Q: What does r2SCAN give for Pca2₁ Hf₀.₂₅Zr₀.₇₅O₂ with 6.25% Si on the cation sites (stress-free, one quasi-random Zr23Hf7Si2O64 cell, single domain, axis 1 the long one and 3 along the polarization as counted from fluorite) (remark: not checked against measurements; a more distorted form of the stress-free polar phase is lower)?
A: The piezoelectric stress coefficient e33 is -2.12 C m⁻², the piezoelectric stress coefficient e31 is -2.55 C m⁻², the piezoelectric stress coefficient e32 is -1.71 C m⁻², the piezoelectric stress coefficient e15 is -0.53 C m⁻² and the piezoelectric stress coefficient e24 is 0.88 C m⁻².

Task: estimate the LDA result for polar orthorhombic (Pca21) ZrO2 with La on 3.12% of the cation sites and H on 1.56% of the anion sites (stress-free, one quasi-random Zr31LaO63H cell, single domain, axis 1 the long one and 3 along the polarization as counted from fluorite) (remark: not checked against measurements).
Answer: piezoelectric stress coefficient e33 -1.78 C m⁻², piezoelectric stress coefficient e31 -1.21 C m⁻², piezoelectric stress coefficient e32 -1.67 C m⁻², piezoelectric stress coefficient e15 -0.18 C m⁻² and piezoelectric stress coefficient e24 0.73 C m⁻²

Q: What does HSE06 give for ZnS (wurtzite), Ca content 4.17% of cation sites (stress-free, one quasi-random Zn46Ca2S48 cell, single domain) (remark: not checked against measurements)?
A: The piezoelectric stress coefficient e33 is 0.25 C m⁻², the piezoelectric stress coefficient e31 is -0.15 C m⁻², the piezoelectric stress coefficient e15 is -0.11 C m⁻² and the clamped-film piezoelectric coefficient e31,f is -0.24 C m⁻².

Q: What does HSE06 give for polar orthorhombic (Pca21) Hf0.5Zr0.5O2 with Ga on 3.12% of the cation sites and F on 1.56% of the anion sites (stress-free, one quasi-random Zr16Hf15GaO63F cell, single domain, axis 1 the long one and 3 along the polarization as counted from fluorite) (remark: not checked against measurements)?
A: The piezoelectric stress coefficient e33 is -1.39 C m⁻², the piezoelectric stress coefficient e31 is -2.12 C m⁻², the piezoelectric stress coefficient e32 is -1.59 C m⁻², the piezoelectric stress coefficient e15 is -0.39 C m⁻² and the piezoelectric stress coefficient e24 is 0.61 C m⁻².

Q: What does LDA give for HfO₂ in the polar orthorhombic Pca2₁ phase with Y on 12.5% of the cation sublattice, layered by filling adjacent cation planes ⊥ b in turn, and charge-compensating vacancies on 3.12% of O sites (stress-free, Hf28Y4O62 cell, single domain, axis 1 the long one and 3 along the polarization as counted from fluorite) (remark: not checked against measurements)?
A: The piezoelectric stress coefficient e33 is -1.07 C m⁻², the piezoelectric stress coefficient e31 is -0.66 C m⁻², the piezoelectric stress coefficient e32 is -1.19 C m⁻², the piezoelectric stress coefficient e15 is 0.11 C m⁻² and the piezoelectric stress coefficient e24 is 0.61 C m⁻².

Task: estimate the r2SCAN+rVV10 result for Al/Cl co-substituted polar orthorhombic Hf₀.₅Zr₀.₅O₂, Al at 6.25% of the cation sublattice and Cl at 3.12% of the anion sublattice (stress-free, one quasi-random Hf15Zr15Al2O62Cl2 cell, single domain, axis 1 the long one and 3 along the polarization as counted from fluorite) (remark: not checked against measurements).
Answer: piezoelectric stress coefficient e33 -1.90 C m⁻², piezoelectric stress coefficient e31 -2.67 C m⁻², piezoelectric stress coefficient e32 -2.10 C m⁻², piezoelectric stress coefficient e15 -0.47 C m⁻² and piezoelectric stress coefficient e24 0.48 C m⁻²

Q: What does PBEsol give for Pca2₁ HfO₂ with 12.5% Ho on cation sites, compensated by vacancies on 3.12% of O sites (stress-free, one quasi-random Hf28Ho4O62 cell, single domain, axis 1 the long one and 3 along the polarization as counted from fluorite) (remark: not checked against measurements)?
A: The piezoelectric stress coefficient e33 is -0.62 C m⁻², the piezoelectric stress coefficient e31 is 0.04 C m⁻², the piezoelectric stress coefficient e32 is -0.99 C m⁻², the piezoelectric stress coefficient e15 is 0.27 C m⁻² and the piezoelectric stress coefficient e24 is 0.70 C m⁻².

Q: What does LDA give for polar orthorhombic (Pca21) HfO2 with Y on 3.12% of the cation sites and H on 1.56% of the anion sites (stress-free, one quasi-random Hf31YO63H cell, single domain, axis 1 the long one and 3 along the polarization as counted from fluorite) (remark: not checked against measurements)?
A: The piezoelectric stress coefficient e33 is -1.44 C m⁻², the piezoelectric stress coefficient e31 is -1.20 C m⁻², the piezoelectric stress coefficient e32 is -1.34 C m⁻², the piezoelectric stress coefficient e15 is -0.14 C m⁻² and the piezoelectric stress coefficient e24 is 0.69 C m⁻².